ScAuGe (space group F-43m); r²SCAN; heat of formation: -0.78 eV per atom
ThPb (space group I41/amd); r2SCAN+rVV10; heat of formation: -0.36 eV per atom